Computed values

Formula; Symmetry; System; Theory; Adsorption energy of CO by HSE06+D4 [eV]
tin(IV) oxide; Pbcn, no. 60; (1 0 0) face; the study of adsorption in HSE06+D4 (starting from r2SCAN+rVV10's structures); -0.67